DFT results

formula	space group	system	method	remark	result
OH-terminated amorphous HfO2 (6.7 OH nm⁻²)	-	surface Hf atom (bonded to 6 O, and to As of the adsorbate; 3.3 Å below the adsorbate-free surface's top heavy atom) beside intact adsorbed AsH3, θ = 0.84 nm⁻²	r2SCAN ΔSCF on r2SCAN+rVV10 geometries	its lab check passed, but had no case like this; one small patch, and a learned potential made the glass; its calibration, in a metal, may not carry over; less sure for a transition metal in a compound	Hf 4f7/2 BE (vs. E_vac of the adsorbate-free surface, one-point calibration to experiment) 20.77 eV
rutile TiO2	P42/mnm	Ba on Ti's site	HSE06 hybrid DFT	the host's gap is unsure	(2-/0) level relative to the valence band maximum 1.36 eV; (2-/0) level's depth below the conduction band minimum 2.05 eV
amorphous Ga2O3 (a-Ga2O3)	-	O atom (bonded to 3 Ga; 3.19 Å from the defect) at interstitial H (charge +1; as a hydroxyl; nearest metals Ga at 2.4 Å, Ga at 2.5 Å, Ga at 2.6 Å, Ga at 2.7 Å and Ga at 3.2 Å)	r2SCAN meta-GGA	such values missed their lab check; a learned potential made the glass	C_Q(¹⁷O) 5.89 MHz; quadrupolar asymmetry parameter η_Q 0.58
amorphous In-Ga-Zn oxide (In:Ga:Zn = 1:3:2)	-	Ga atom (bonded to 4 O; 2.42 Å from the defect) at an O vacancy holding two H (charge 0; as two H on metals; the missing O was bonded to 2 In and 1 Ga; nearest metals In at 1.8 Å, Ga at 1.8 Å, In at 2.3 Å, Ga at 3.1 Å and Ga at 3.2 Å)	HSE06 on r2SCAN geometries	such values missed their lab check; a learned potential made the glass	gallium-71 quadrupolar coupling C_Q 26.9 MHz
post-reaction complex of the ligand exchange WOCl4 + Al(CH3)3 → WO(CH3)Cl3 + Al(CH3)2Cl in the gas phase	-	spin singlet	ωB97X-D3(BJ)	-	S_rel (298 K, 1 bar, separated reactants as zero) -175.5 J/(mol K); length of the additional Cl-Al bond between the two reactants 2.33 Å; MBO(Cl–Al) for the additional bond between reactants 1 and 2 0.56; Hirshfeld fragment charge (first reactant) 0.03 e
Si dangling bond bonded to two Si atoms and one O atom near the SiO2/strained Si0.75Ge0.25(001) interface, Si0.75Ge0.25 at the in-plane lattice constant of Si	-	0.7 Å into the Si0.75Ge0.25 from interface 2, total charge 0, reaction: Si-H + H′2 → Si-H′ + HH′	RPBE + transition-state theory with a kT/h prefactor	one path at one site in one model; the products have a lower arrangement; the same calculation in HSE06 missed its lab check	log10 of the reverse-reaction rate per second with zero-point vibrational energy correction, 125 °C -3.4; log10 of the reverse-reaction rate per second with zero-point vibrational energy correction, 400 °C 3.5
tetragonal WSi2	I4/mmm, No. 139	sodium diffusing interstitially	PBEsol on r2SCAN geometries	not checked against measurements; may not be converged with the cell's size	formation energy of the highest transition state for Na migration, referenced to bulk Na 10.51 eV
SiO2 on (001) silicon (model 2)	-	Si atom (bonded to 1 H at 1.48 Å and 4 O at 1.69 to 1.81 Å; bonded to the added H; 2.6 Å into the amorphous SiO2 from the interface) at interstitial H (charge -1; 3.8 Å into the amorphous SiO2 from the interface) in a stack	PBEsol ΔSCF on HSE06 geometries	atoms' shifts narrowly missed their lab check; one small model of the interface; the frozen core made Si's shifts 12% too large in test molecules; includes this model's interface dipole	Si 2p core-level shift relative to the mean binding energy inside defect-free Si 2.09 eV; initial-state Si 2p CLS vs. the mean line of the defect-free Si interior 0.17 eV; ΔBE(Si 2p), final-state term, w.r.t. mean line inside defect-free Si 1.92 eV